Computed values

## 2H-MoSe2 in P63/mmc, Se-site Cl (Cl_Se), each chemical potential set to the energy per atom of the pure element
HSE results
remark: not checked against measurements
formation energy with the Fermi level at midgap: 0.78 eV
defect charge state q (EF at midgap): 1 e
formation energy in the +1 charge state with the Fermi level at the valence band maximum: 0.07 eV
formation energy in the -1 charge state with the Fermi level at the valence band maximum: 2.37 eV

## GeSi3 in P-4m2, P on Si's site, an ordered alloy, on the 1c site with 4 Si neighbours at a mean 2.36 Å, with the pure elements as reservoirs
rev-vdW-DF2 with HSE06 band edges results
remark: not checked against measurements
formation energy with the Fermi level at midgap: 0.00 eV
defect charge state q (EF at midgap): 1 e